Calculations on VAu (space group P2_1/m) with hybrid DFT (HSE06) (remark: doubtful) yield an electronic density of states near the Fermi level (within about 0.2 eV) of 0.508 states/eV per atom and an avg. Fermi velocity v_F of 5.456 10⁵ m/s.

With TASK, we obtain for BaV2SnO6 (space group P4/mmm) an electronic density of states near the Fermi level (within about 0.2 eV) of 0.292 states/eV per atom, a degree of spin polarisation around E_F of 100 % and a largest atomic spin magnetic moment of 1.193 μ_B.

With SOGGA, we obtain for Cd3Hg2S4Se (space group Imm2) an electronic density of states near the Fermi level (within about 0.2 eV) of 0.326 states/eV per atom.

Calculations on NbO (space group P4/nmm) with DFT (r2SCAN) yield an electronic density of states near the Fermi level (within about 0.2 eV) of 0.706 states/eV per atom and an avg. Fermi velocity v_F of 3.351 10⁵ m/s.

With DFT (LDA), we obtain for CrSi (space group P2_1/c) an electronic density of states near the Fermi level (within about 0.2 eV) of 0.693 states/eV per atom.

Calculations on ordered TiS1.5Te0.5 (space group P3m1) (at a pressure of 6 GPa) with LDA (VWN) yield an electronic density of states near the Fermi level (within about 0.2 eV) of 0.360 states/eV per atom.

With DFT (r2SCAN), we obtain for BaAuZn2Pb (space group I4mm) an electronic density of states near the Fermi level (within about 0.2 eV) of 0.382 states/eV per atom, a G_VRH of 22.05 GPa, a VRH Young's modulus of 58.20 GPa, an elastic modulus C11 of 103.0 GPa, an elastic modulus C12 of 14.98 GPa and an elastic modulus C13 of 43.42 GPa.

With DFT (r2SCAN), we obtain for Ge2HgS2Te (space group P-3m1) an electronic density of states near the Fermi level (within about 0.2 eV) of 0.151 states/eV per atom.

With DFT-PBEsol, we obtain for V3Ag (space group Pm-3m) an electronic density of states near the Fermi level (within about 0.2 eV) of 1.652 states/eV per atom and an avg. Fermi velocity v_F of 2.396 10⁵ m/s.

Calculations on Ta2Mo5 (space group R-3m) with mBEEF yield an electronic density of states near the Fermi level (within about 0.2 eV) of 0.454 states/eV per atom.

With hybrid DFT (HSE06), we obtain for Mg2LaAs2 (space group P-3m1) an electronic density of states near the Fermi level (within about 0.2 eV) of 0.286 states/eV per atom.

Calculations on infinite-layer YNiO2 with r²SCAN+SOC yield an electronic density of states near the Fermi level (within about 0.2 eV) of 0.137 states/eV per atom and a maximum magnitude of the site-projected orbital moment of 0.058 μ_B.

Calculations on Mn2Co4AlGe (space group P4/mmm) with r²SCAN+rVV10 yield an electronic density of states near the Fermi level (within about 0.2 eV) of 0.435 states/eV per atom, a degree of spin polarisation around E_F of 62.44 % and a largest atomic spin magnetic moment of 3.097 μ_B.

Calculations on CdZr3O (space group Cmcm) with DFT (r2SCAN) yield an electronic density of states near the Fermi level (within about 0.2 eV) of 0.561 states/eV per atom, a G_VRH of 70.10 GPa, a VRH Young's modulus of 178.4 GPa, a ν (Hill average) of 0.273, an aggregate compressional wave velocity V_P of 5.533 km/s and a polycrystalline transverse sound velocity of 3.093 km/s.

Calculations on Hf2Nb5 (space group I4/mmm) with WC yield an electronic density of states near the Fermi level (within about 0.2 eV) of 1.508 states/eV per atom.

With DFT (LDA), we obtain for NbF4 (space group I4/mmm) an electronic density of states near the Fermi level (within about 0.2 eV) of 0.665 states/eV per atom, a G_VRH of 47.36 GPa, a VRH Young's modulus of 117.8 GPa, an elastic modulus C11 of 391.3 GPa, an elastic modulus C12 of 9.23 GPa and an elastic modulus C13 of 6.25 GPa.

With rev-vdW-DF2, we obtain for 1T-TiS2 (space group P-3m1) (-2% uniaxial strain along [0001]) an electronic density of states near the Fermi level (within about 0.2 eV) of 0.188 states/eV per atom, an avg. Fermi velocity v_F of 2.957 10⁵ m/s, a strain energy per atom of 1.415 meV/atom and a stress along the uniaxial loading direction (positive for tension) of -1.025 GPa.

Calculations on SrSnS3 (space group Pm-3m) with hybrid DFT (HSE06) yield an electronic density of states near the Fermi level (within about 0.2 eV) of 0.276 states/eV per atom.

With MS-PBEl, we obtain for WNi2 (space group Cmcm) (+2% (001) biaxial strain, out-of-plane dimension fixed) an electronic density of states near the Fermi level (within about 0.2 eV) of 0.754 states/eV per atom.

With rev-vdW-DF2, we obtain for PtPdGe2 (space group Pmn2_1) (+1.5% (001) biaxial strain, out-of-plane dimension fixed) an electronic density of states near the Fermi level (within about 0.2 eV) of 0.279 states/eV per atom.

Calculations on Nb2MnIn (space group P4/mmm) (ε_biax = -1% in the (001) plane) with DFT-PBEsol yield an electronic density of states near the Fermi level (within about 0.2 eV) of 0.752 states/eV per atom, an avg. Fermi velocity v_F of 3.430 10⁵ m/s, a strain energy per atom of 3.869 meV/atom and a ⟨σ_∥⟩ (tension positive) of -3.581 GPa.

With r²SCAN+rVV10, we obtain for MnPtCoAl (space group F-43m) an electronic density of states near the Fermi level (within about 0.2 eV) of 0.208 states/eV per atom, an avg. Fermi velocity v_F of 7.911 10⁵ m/s, a degree of spin polarisation around E_F of 75.85 % and a largest atomic spin magnetic moment of 3.628 μ_B.

With DFT (LDA), we obtain for RuPd5 (space group C2/m) an electronic density of states near the Fermi level (within about 0.2 eV) of 1.649 states/eV per atom.

Calculations on CaRuCuSi2 (space group I-4m2) (-1.5% biaxial strain in the (001) plane) with DFT-PBEsol yield an electronic density of states near the Fermi level (within about 0.2 eV) of 0.541 states/eV per atom and a ⟨σ_∥⟩ (tension positive) of -2.344 GPa.

With DFT-PBEsol, we obtain for D022 NbAl3 an electronic density of states near the Fermi level (within about 0.2 eV) of 0.163 states/eV per atom and an avg. Fermi velocity v_F of 2.929 10⁵ m/s.

With TM, we obtain for Cr2Ir (space group Fd-3m) (+1% (001) biaxial strain, out-of-plane dimension fixed) an electronic density of states near the Fermi level (within about 0.2 eV) of 0.755 states/eV per atom, a strain energy per atom of 5.277 meV/atom and a ⟨σ_∥⟩ (tension positive) of 6.807 GPa.

With rev-vdW-DF2+SOC, we obtain for Zr2V3Cr (space group R-3m) an electronic density of states near the Fermi level (within about 0.2 eV) of 1.413 states/eV per atom.

With DFT (LDA), we obtain for LaY2RhPd2Si3 (space group Amm2) an electronic density of states near the Fermi level (within about 0.2 eV) of 0.422 states/eV per atom.

With HISS, we obtain for Ti3SbO2 (space group P-3m1) (at a pressure of 9 GPa) an electronic density of states near the Fermi level (within about 0.2 eV) of 0.470 states/eV per atom.

Calculations on Ti2VAu (space group Ama2) with TPSS yield an electronic density of states near the Fermi level (within about 0.2 eV) of 0.828 states/eV per atom.

Calculations on Sc2FeGaC (space group P4/mmm) with DFT (r2SCAN) yield an electronic density of states near the Fermi level (within about 0.2 eV) of 0.590 states/eV per atom.

Calculations on Ti (space group P6/mmm) (ε_[0001] = -0.5%, uniaxial) with rMS-RPBEl (remark: doubtful: the average over energy may be far from the value at the Fermi level itself, and can even change the other way) yield an electronic density of states near the Fermi level (within about 0.2 eV) of 0.862 states/eV per atom.